Crystal, Case, Method, Remark, Shortest O(adsorbate)-Ti(surface) bond length [Å]
"butanal adsorbed on TiN(111), with a full layer of O in the places of the next N", "coverage 1.08 per nm², intact", rev-vdW-DF2, an idealized termination; a bond of the surface opens, 1.96